Simulation summary

With vdW-DF-cx, we obtain for Au2Bi2PNCl2 (R3m) (2 + 2 superlattice) a mean density of states in a window of roughly ±0.4 eV centred on E<sub>F</sub> of 0.403 states/eV per atom.

With AM05, we obtain for ordered Al<sub>0.5</sub>Ga<sub>0.5</sub>As<sub>0.5</sub>Sb<sub>0.5</sub> (Pm, No. 6) ((2+2) SL) (remark: doubtful: so small a gap may close between the k-points) a theoretical E<sub>g</sub> of 0.1 eV.

Calculations on ordered Mo<sub>0.5</sub>W<sub>0.5</sub>SSe (P-6m2, No. 187) ((1+1) SL) with PBE+D3(BJ) (remark: doubtful) yield a static ε<sub>r</sub> of 14.

Calculations on PdPtGeSi (Pm, No. 6) ((1+1) SL) with SCAN yield a mean density of states in a window of roughly ±0.4 eV centred on E<sub>F</sub> of 0.258 states/eV per atom.

Calculations on ordered Cd<sub>0.5</sub>Hg<sub>0.5</sub>S (Pmn2<sub>1</sub>, No. 31) with PBE0@PBE yield a theoretical E<sub>g</sub> of 1.9 eV.

With DFT (PBE), we obtain for wurtzite MgO (P63mc) an electron band mass of 0.34 m0.

With r2SCAN meta-GGA, we obtain for ordered LaPtSi<sub>0.5</sub>Ge<sub>0.5</sub> (Imm2, No. 44) ((1+1) SL) a theoretical E<sub>g</sub> of 0.0 eV.

With DFT (PBE), we obtain for Ge<sub>2</sub>N<sub>2</sub>O (Cmc2<sub>1</sub>, No. 36) a m<sub>h</sub>* (harmonic average over directions) of 1.539 m0.

With DFT-LDA, we obtain for an ultrathin sheet of SbNbC<sub>2</sub> (180°-twisted bilayer, Sb-on-Sb stacking) a bilayer E<sub>bind</sub> per unit area of 0.174 J/m2.

With DFT (PBEsol), we obtain for PdIrCo4Pt2 (P2/c) (2 + 2 superlattice) a mass per unit volume of 14.94 g/cm³, a nearest-neighbor distance averaged over all atoms of 2.590 Å, an a-axis lattice constant of 4.585 Å, a cell length b of 5.292 Å, a unit-cell parameter c of 8.610 Å and a β (conventional cell) of 100.3 deg.

With MACE-MPA-0 (machine-learned potential), we obtain for PdPtAs<sub>4</sub> (P-1, No. 2) ((1+1) SL) an atomic volume of 20 A^3/atom.

Calculations on Co<sub>6</sub>NiPd (Pmn2<sub>1</sub>, No. 31) ((2+2) SL) with DFT (PBEsol) yield an atomic volume of 11 A^3/atom.